At the rev-vdW-DF2//r2SCAN+rVV10 level, the reaction Hf(C2H5)2* + 2 Cl* → Hf vacancy + HfCl2(C2H5)2(g) at a top Hf atom (originally bonded to 4 O and 3 Cl) on chlorinated monoclinic HfO₂(1̄11) surface at a Cl coverage of 9.2 nm⁻² (1.31 nm² surface cell) (remark: not checked against measurements; includes the strain of a crowded layer; may include a rearrangement of the surface) shows a desorption energy (E_des) of the etch product of 1.38 eV.